At the HISS level, the (010) surface of InBiS2 (space group C2/m) (3.7 Å film) shows a calculated band gap of 1.2 eV.
At the HSE level, the (100) CaMg5La2 surface (space group #139) (12.4 Å film) (remark: doubtful: it includes the strain energy of another functional's geometry) shows a surface energy of 0.7 J/m².
According to HSE, the (11-20) LiVSe2 surface (space group #160) (6.7 Å film) has a calculated smallest direct gap of 1.306 eV.
According to PET-MAD-S 1.6 (machine-learned potential), Cu3AgSb4S8 (space group #6) has a volume of 22 Å³ per atom.
According to GGA-PBEsol, Ba3In2O4S2 (space group #139) has a volume of 20 Å³ per atom.
According to TM, Pb on the Li site (PbLi) (8-fold site) in Li9NS3 (space group #221) (1 in 36) (remark: doubtful: the moment doesn't fit the electron count, so bands are partly filled on this k-mesh) has a net spin moment of the cell of 0.852 μB and a largest spin moment on one atom of 0.153 μB.
At the HISS level, Hf4CN2 (space group #1) shows a calculated band gap of 0.0 eV.
At the r²SCAN level, NaLiTa2S4 (space group #164) shows a lattice constant a of 3.370 Å and a lattice constant c of 13.55 Å.
According to GGA-PBEsol, P on the O site (PO) (next to 2 Ca, 1 La and 1 Nb) in Ca2LaNbO6 (space group #146) (1 in 18) has a net spin moment of the cell of 1 μB and a largest spin moment on one atom of 0.465 μB.
According to r2SCAN+rVV10, Zn on the Mg site (ZnMg) in MgTi (space group #129) (1 in 18) (remark: doubtful: it includes the strain energy of another functional's geometry) has a substitution energy of -0.3 eV.
According to r2SCAN+rVV10, neutral Ru on the Co site (RuCo) in RuCoGaSi (space group #216) (32-atom cell, from the pure elements) has a formation energy of -1.0 eV.
According to GGA-PBEsol, the (110) Ti4MnCo5 surface (space group #123) (4.2 Å film) has a net magnetic moment of 0.5 μB per atom.
At the GGA-PBEsol level, BaCF (space group #12) shows a formation energy of -1.9 eV per atom.
According to GGA-PBEsol, Si substituting for In (next to 12 Cu, 3 In and 1 Mg) in MgCu8In3 (space group P3m1) (1 in 9) has a density of states within about 0.4 eV of the Fermi level of 0.249 states/eV per atom.
At the GGA-PBEsol level, the (001) Ca2Ir2GaAl surface (space group #15) (4.2 Å film) (remark: doubtful) shows a density of states within about 0.2 eV of the Fermi level of 0.417 states/eV per atom.
According to HSE, In substituting for Ga (12-fold site) in Ca3Zn2Ga9 (space group C2/m) (1 in 18) has a density of states within about 0.4 eV of the Fermi level of 0.284 states/eV per atom.
According to DFT-LDA, Rh on the Sc site (RhSc) (8-fold site) in Sc5Si3 (space group #193) (1 in 20) has a density of states within about 0.4 eV of the Fermi level of 0.708 states/eV per atom.
At the r2SCAN+D3(BJ)-ATM level, I on the Te site (ITe) in Cu2CdSnTe4 (space group #121) (1 in 16) shows a calculated widest gap near the Fermi level of 0.368 eV and a calculated gap between filled and empty levels of 0.000 eV.
According to DFT-LDA, the (100) surface of Ta3Al2 (space group P4/mbm) (10.4 Å film) has a work function of 4.5 eV.
At the DFT-LDA level, Sn on the Ti site (SnTi) (site 2 of 2) in Ti4MnSe8 (space group #166) (1 in 16) (remark: doubtful: it includes the strain energy of another functional's geometry) shows a substitution energy of 3.1 eV.
At the r²SCAN level, a neutral Ti-site vacancy (VTi) in HfTiMoCo (space group #216) (32-atom cell) (remark: doubtful) shows a mean outward shift of the defect site's first shell of neighbours of -0.020 Å and a largest shift of a host atom of 0.102 Å.
According to GGA-PBEsol, Cl substituting for Se in Ba2TiS3Se (space group Immm) (1 in 5) (remark: doubtful: it relaxed to a cell whose proportions differ from the given one's by over 8%) has a net spin moment of the cell of 0.088 μB and a largest spin moment on one atom of 0.016 μB.
According to HSE06+D3, a nanosheet of ZrPtSSe3 (space group #6) (3 layers) has a calculated smallest direct gap of 1.002 eV and a hole mass (harmonic mean over directions) of 0.484 m_e.
At the HSE level, the (101) Pt4GaSn surface (space group #123) (10.2 Å film) (remark: doubtful: it includes the strain energy of another functional's geometry) shows a surface energy of 1.3 J/m².